A fluorine interstitial defect complexed with a fluorine interstitial defect (Fᵢ–Fᵢ) in monoclinic InGaZnO₄ (indium gallium zinc oxide) in P2/m, #10 (Ga and Zn ordered in rows, charge -2, on the O site with 2 Ga at 1.90 Å and 2 Zn at 1.99 to 2.34 Å, atom: O with 1 Ga at 1.81 Å and 2 Zn at 1.97 to 2.00 Å, part of the defect) was studied in HSE06 ΔSCF on r²SCAN geometries (remark: such values missed their lab check), where its O 1s core-level binding energy shift relative to the average over O sites in the perfect crystal equals -2.01 eV.